Calculated properties

When the reaction N-H* + Hf(MeCp)2Me(OMe) → N-Hf(MeCp)2(OMe)* + CH4 (Hf(MeCp)2Me(OMe) = methoxo(methyl)bis(methylcyclopentadienyl)hafnium) on Si(100)-(2×1), with one NH2 and one H on each dimer, and every NH2 on the same side of the row (1.18 nm² cell, gas at 10 Pa) is calculated with transition-state theory on ωB97M-V//r2SCAN+rVV10 (remark: not checked against measurements), the k_B T² d ln k_des/dT for the gaseous product at 250 °C is 0.01 eV and the common logarithm of k_des in s⁻¹ for the volatile product at 250 °C is 12.6.

We ran transition-state theory on optB88-vdW//r2SCAN+rVV10 on the reaction Hf(NMe2)4 → Hf(NMe2)3* + NMe2* (Hf(NMe2)4 = tetrakis(dimethylamido)hafnium) at a full inhibitor layer of (dimethylamino)trimethylsilane (bound by SiMe3(NMe2) → SiC3H9* + C2H6N*; 1.3 per nm²), less one molecule per cell, on bare C54-TiSi2(001) (1.57 nm² cell, gas at 10 Pa) (remark: not checked against measurements; the slab has a lower form; with estimated vibrations) and found that its Arrhenius activation energy referenced to the adsorbed state at 250 °C is 0.66 eV and its base-10 logarithm of the unimolecular rate constant from the adsorbed state in s⁻¹ at 250 °C is 6.7.

When the reaction HfCp(OMe)3 → C8H13HfO3* + H* (by C-H scission; HfCp(OMe)3 = (cyclopentadienyl)trimethoxohafnium) at a full inhibitor layer of acetic acid (bound by AcOH → C2H3O2* + ½ H2; 7.4 per nm²), less one molecule per cell, on bare W(110) (1.48 nm² cell, gas at 10 Pa) is calculated with transition-state theory on r2SCAN+rVV10 (remark: not checked against measurements; with estimated vibrations), the base-10 logarithm of the unimolecular rate constant from the adsorbed state in s⁻¹ at 250 °C is -7.1.

When the reaction Ru(PhEt)(Et-chd) → Ru(PhEt)* + Et-chd* (Ru(PhEt)(Et-chd) = (1-ethyl-1,4-cyclohexadiene)(ethylbenzene)ruthenium) on bare Co(0001) slab (1.47 nm² cell) is calculated with RPBE//r2SCAN+rVV10 (remark: r2SCAN+rVV10 missed its lab check on barriers; from a constrained structure, not a true saddle), the E_TS − E(separated reactants) is 0.94 eV.